Relaxed structures from a DFT study of the gas-phase oxidative addition Mo(C6H6)(CO)2 + SiH2Cl2 → Mo(SiH2Cl)(C6H6)Cl(CO)2

They can include metastable forms and fragments. Learned potentials proposed many of the starting structures.

A free molecule (8 C, 2 Cl, 8 H, 1 Mo, 2 O and 1 Si atoms, singlet), relaxed in ωB97X-D3(BJ):
22
pbc="F F F"
Mo 0.653 0.029 0.109
C -0.435 -1.707 1.265
H -0.294 -2.003 2.305
C -1.336 -0.643 0.925
H -1.918 -0.141 1.699
C -1.584 -0.354 -0.447
H -2.334 0.39 -0.72
C -0.8 -0.94 -1.457
H -0.934 -0.626 -2.493
C 0.206 -1.877 -1.107
H 0.859 -2.306 -1.866
C 0.306 -2.312 0.25
H 1.077 -3.039 0.512
C 1.236 1.015 1.743
O 1.549 1.553 2.702
C 1.618 1.175 -1.223
O 2.188 1.792 -1.994
Cl 2.968 -0.794 0.334
Si -0.48 2.269 0.032
H -1.676 2.343 0.918
H 0.382 3.428 0.369
Cl -1.25 2.748 -1.857
